First-principles data

HSE06 hybrid DFT predicts that a H interstitial in theta-Al2O3 (spin magnetic moments of 0 and 1 μB in charge states +1 and 0, respectively) (remark: one charge is never the lowest (negative U)) has a generalised configuration coordinate offset ΔQ between the +1 and 0 charge states of 1.96 amu^½ Å and a peak atomic displacement for the +1/0 charge-state pair of 0.58 Å. HSE06 hybrid DFT gives Rh on Mg's site in MgO (Fm-3m) (net spin 1 μB at charge +2 and 0 μB at charge +1) a generalised configuration coordinate offset ΔQ between the +2 and +1 charge states of 0.98 amu^½ Å and a peak atomic displacement for the +2/+1 charge-state pair of 0.08 Å. HSE06 hybrid DFT gives an O vacancy near the interface of SiO2 on Si0.75Ge0.25(110) strained to Si (d = 3.4 Å from interface 2 into a-SiO2, local coordination 2 × Si) (remark: one site in one model; one charge is only metastable; the carrier is trapped on other atoms nearby; its rebonding leaves an atom further out short of a bond; this method missed its lab check; includes rebonding) a mass-weighted structural difference between the equilibrium geometries in charge states +1 and 0 of 14.6 amu^½ Å. HSE06 hybrid DFT gives an O vacancy near the interface of amorphous SiO2 on β-Ga2O3(-201) (5.8 Å into the amorphous SiO2 from interface 2, at a site bonded to 2 Si) (remark: one site in one model; a metastable level; not converged with the cell's size; this method missed its lab check; includes rebonding) a mass-weighted structural difference between the equilibrium geometries in charge states +1 and 0 of 33.7 amu^½ Å. HSE06 hybrid DFT gives an oxygen vacancy close to the interface between SiO2 and the polar faces of 4H-SiC (model 3) (3.2 Å inside the amorphous SiO2 layer from interface 1, which it forms with the Si face ((0001)) of 4H-SiC, at a site with 2 bonds to Si) (remark: one site in one model; one charge is only metastable; this method missed its lab check; includes rebonding) a mass-weighted structural difference between the equilibrium geometries in charge states 0 and -2 of 11.2 amu^½ Å. DD-r2SCAN predicts that a N interstitial in cubic In2O3 (spin magnetic moments of 1 and 2 μB in charge states +2 and +1, respectively) has a generalised configuration coordinate offset ΔQ between the +2 and +1 charge states of 7.83 amu^½ Å and a peak atomic displacement for the +2/+1 charge-state pair of 1.09 Å. HSE06 hybrid DFT gives a Ti-on-B substitution in zincblende BN (spin magnetic moments of 1 and 2 μB in charge states 0 and -1, respectively) a generalised configuration coordinate offset ΔQ between the 0 and -1 charge states of 0.47 amu^½ Å and a peak atomic displacement for the 0/-1 charge-state pair of 0.05 Å. DD-r2SCAN predicts that a Tc-on-In substitution in ZB InP (spin magnetic moments of 2 and 1 μB in charge states +2 and +1, respectively) has a generalised configuration coordinate offset ΔQ between the +2 and +1 charge states of 1.41 amu^½ Å and a peak atomic displacement for the +2/+1 charge-state pair of 0.04 Å. r2SCAN meta-GGA gives Rh on Hf's site in HfZrO4 (Pc) (net spin 1 μB at charge 0 and 0 μB at charge -1) a generalised configuration coordinate offset ΔQ between the 0 and -1 charge states of 1.74 amu^½ Å and a peak atomic displacement for the 0/-1 charge-state pair of 0.14 Å. HSE06 hybrid DFT predicts that a Be-on-Si substitution in 3C-SiC (spin magnetic moments of 2 and 1 μB in charge states 0 and -1, respectively) (remark: the spin is unsure) has a generalised configuration coordinate offset ΔQ between the 0 and -1 charge states of 0.99 amu^½ Å and a peak atomic displacement for the 0/-1 charge-state pair of 0.22 Å. HISS gives a K-on-Ga substitution in β-Ga2O3 (4-fold O-coordinated Ga site, mean distance 1.84 Å, total magnetic moment 4 μB for q = +2 and 3 μB for q = +1, metastable configuration for q = +1) (remark: the same atoms are lower as another defect; the spin is unsure) a generalised configuration coordinate offset ΔQ between the +2 and +1 charge states of 2.79 amu^½ Å and a peak atomic displacement for the +2/+1 charge-state pair of 0.15 Å. HSE06 hybrid DFT predicts that interstitial H near the interface of Hf0.5Zr0.5O2/SiO2 on Si(001) (3.1 Å into the amorphous Hf0.5Zr0.5O2 from interface 2, the first interface of SiO2 with Hf0.5Zr0.5O2, bonded to 1 O at charge +1, bonded to 2 Hf + 1 Zr at charge -1) (remark: one site in one model; one charge is only metastable; the glass itself may hold the carrier; this method missed its lab check; includes rebonding) has a mass-weighted structural difference between the equilibrium geometries in charge states +1 and -1 of 19.6 amu^½ Å. r2SCAN meta-GGA predicts that a F-on-N substitution next to a Be-on-Ga substitution in wurtzite GaN (spin magnetic moments of 1 and 0 μB in charge states 0 and -1, respectively) (remark: one charge is never the lowest (negative U)) has a generalised configuration coordinate offset ΔQ between the 0 and -1 charge states of 3.57 amu^½ Å and a peak atomic displacement for the 0/-1 charge-state pair of 0.30 Å. HSE06 hybrid DFT gives a Sc-on-La substitution in hexagonal La2O3 (spin magnetic moments of 0 and 1 μB in charge states 0 and -1, respectively) a generalised configuration coordinate offset ΔQ between the 0 and -1 charge states of 2.81 amu^½ Å and a peak atomic displacement for the 0/-1 charge-state pair of 0.12 Å. HSE06 hybrid DFT gives an O interstitial next to N at a substitutional site in diamond-cubic Ge (No. 227) (spin magnetic moments of 0 and 1 μB in charge states +1 and 0, respectively) a generalised configuration coordinate offset ΔQ between the +1 and 0 charge states of 5.89 amu^½ Å and a peak atomic displacement for the +1/0 charge-state pair of 0.54 Å. HSE06 hybrid DFT gives N_O near the a-Al2O3/a-InGa3Zn2O8 interface (0.2 Å deep in the a-InGa3Zn2O8 layer measured from interface 1, bonded to 1 Al, 1 Ga and 1 Zn) (remark: one site in one model; the glass itself may hold the carrier; includes a wider rearrangement of the stack; not converged with the cell's size; this method missed its lab check; includes rebonding) a mass-weighted structural difference between the equilibrium geometries in charge states +2 and 0 of 25.4 amu^½ Å. HSE06 hybrid DFT predicts that H interstitial adjacent to the As-terminated GaAs(001)/Al2O3 interface (2.4 Å into the GaAs from interface 2, the lower As-terminated (001) face of GaAs against Al2O3, bonded to 1 As at charge +1, bonded to 1 Ga at charge -1) (remark: one site in one model; its depth differs with its charge; this method missed its lab check; includes rebonding) has a mass-weighted structural difference between the equilibrium geometries in charge states +1 and -1 of 12.1 amu^½ Å. DD-r2SCAN predicts that C on O's site next to interstitial Li in α-quartz SiO2 (P3221) (net spin 2 μB at charge +1 and 1 μB at charge 0, in a metastable form at charge +1) (remark: the pair isn't bound at some charges) has a generalised configuration coordinate offset ΔQ between the +1 and 0 charge states of 1.96 amu^½ Å and a peak atomic displacement for the +1/0 charge-state pair of 0.23 Å. HSE06 hybrid DFT gives S on Zn's site in zinc-blende ZnS (F-43m) (net spin 0 μB at charge 0 and 1 μB at charge -1) a generalised configuration coordinate offset ΔQ between the 0 and -1 charge states of 6.32 amu^½ Å and a peak atomic displacement for the 0/-1 charge-state pair of 0.61 Å. HSE06 hybrid DFT gives W on Hf's site next to a vacancy of O in monoclinic HfO2 (P21/c) (on the O site with 3 Hf neighbours at a mean 2.08 Å, net spin 2 μB at charge -2 and 1 μB at charge -3) (remark: the spin is unsure) a generalised configuration coordinate offset ΔQ between the -2 and -3 charge states of 2.37 amu^½ Å and a peak atomic displacement for the -2/-3 charge-state pair of 0.09 Å. r2SCAN meta-GGA predicts that a Sn-on-As substitution in zincblende GaAs (No. 216) (spin magnetic moments of 1 and 0 μB in charge states 0 and -1, respectively) (remark: depends on the cell's size) has a generalised configuration coordinate offset ΔQ between the 0 and -1 charge states of 1.28 amu^½ Å and a peak atomic displacement for the 0/-1 charge-state pair of 0.06 Å. DD-r2SCAN predicts that the Be–vacancy pair in cubic diamond (C) (spin magnetic moments of 1 and 2 μB in charge states -1 and -2, respectively) has a generalised configuration coordinate offset ΔQ between the -1 and -2 charge states of 0.65 amu^½ Å and a peak atomic displacement for the -1/-2 charge-state pair of 0.19 Å. r2SCAN meta-GGA gives a Ge-on-Si substitution in sinoite (Si2N2O) (spin magnetic moments of 1 and 0 μB in charge states -1 and -2, respectively) (remark: one charge is never the lowest (negative U); it has rearranged away from the named sites; the same atoms are lower as another defect) a generalised configuration coordinate offset ΔQ between the -1 and -2 charge states of 10.41 amu^½ Å and a peak atomic displacement for the -1/-2 charge-state pair of 1.14 Å. HSE06+D3(BJ) gives S_O near the interface of monolayer MoS2 capped with amorphous HfO2 (d = 1.2 Å from interface 1 into a-HfO2, local coordination 3 × Hf) (remark: one site in one model; includes a wider rearrangement of the stack; not converged with the cell's size; this method missed its lab check; includes rebonding) a mass-weighted structural difference between the equilibrium geometries in charge states +4 and 0 of 28.9 amu^½ Å. r2SCAN meta-GGA gives Pt at a substitutional site next to N at a substitutional site in Si-I (spin magnetic moments of 0 and 1 μB in charge states +1 and 0, respectively) (remark: one charge is never the lowest (negative U)) a generalised configuration coordinate offset ΔQ between the +1 and 0 charge states of 1.30 amu^½ Å and a peak atomic displacement for the +1/0 charge-state pair of 0.08 Å. HSE06 hybrid DFT gives missing O atom near the interface of an Al2O3 film on In0.5Ga0.5As(110) (4.2 Å into the amorphous Al2O3 from interface 2, the lower (110) face of In0.5Ga0.5As against Al2O3, at a site bonded to 3 Al) (remark: one site in one model; one charge is only metastable; includes a wider rearrangement of the stack; a lower structure may be missing; this method missed its lab check; includes rebonding) a mass-weighted structural difference between the equilibrium geometries in charge states +2 and +1 of 19.8 amu^½ Å. HSE06 hybrid DFT gives a Sb-on-Cd substitution in zincblende CdTe (spin magnetic moments of 1 and 0 μB in charge states +2 and +1, respectively) a generalised configuration coordinate offset ΔQ between the +2 and +1 charge states of 3.04 amu^½ Å and a peak atomic displacement for the +2/+1 charge-state pair of 0.09 Å. r2SCAN meta-GGA predicts that a Sb-on-Al substitution in rhombohedral perovskite LaAlO3 (spin magnetic moments of 1 and 0 μB in charge states +1 and 0, respectively) (remark: one charge is never the lowest (negative U)) has a generalised configuration coordinate offset ΔQ between the +1 and 0 charge states of 4.73 amu^½ Å and a peak atomic displacement for the +1/0 charge-state pair of 0.46 Å. HSE06 hybrid DFT gives interstitial Si near the interface of HfO2/SiO2 on Si(001) (2.2 Å into the amorphous SiO2 from interface 2, the first interface of SiO2 with HfO2, bonded to 4 O at charge +2, bonded to 2 O at charge 0) (remark: one site in one model; one charge is only metastable; includes a wider rearrangement of the stack; the defect moves or rebonds away from this site; not converged with the cell's size; its depth differs with its charge; this method missed its lab check; includes rebonding) a mass-weighted structural difference between the equilibrium geometries in charge states +2 and +1 of 36.1 amu^½ Å. HSE06 hybrid DFT predicts that an interstitial O atom near the interface of a GeO2 layer on Ge(001) (0.6 Å deep in the amorphous GeO2 measured from interface #1, number of Ge bonds 2 for charge 0 e and 2 for charge -2 e) (remark: one site in one model; one charge is only metastable; the defect moves or rebonds away from this site; this method missed its lab check; includes rebonding) has a mass-weighted structural difference between the equilibrium geometries in charge states 0 and -2 of 21.9 amu^½ Å. HSE06 hybrid DFT gives H_i near the SiO2/Al0.25Ga0.75N interface, both polar faces of Al0.25Ga0.75N (3.6 Å deep in a-SiO2 beyond interface no. 1 (metal-polar Al0.25Ga0.75N(0001)), attached to 1 O at charge state +1, to 1 Si at charge state -1) (remark: one site in one model; one charge is only metastable; the defect moves or rebonds away from this site; not converged with the cell's size; its depth differs with its charge; this method missed its lab check; includes rebonding) a mass-weighted structural difference between the equilibrium geometries in charge states +1 and 0 of 23.2 amu^½ Å. DD-r2SCAN gives an Au-on-Ti substitution in rutile (TiO2) (net spin moment of 1 μB for the 0 charge state and 0 μB for the -1, metastable (not ground-state) structure at 0 and -1) (remark: one charge is never the lowest (negative U); depends on the cell's size; a lower state was found) a generalised configuration coordinate offset ΔQ between the 0 and -1 charge states of 1.45 amu^½ Å and a peak atomic displacement for the 0/-1 charge-state pair of 0.13 Å.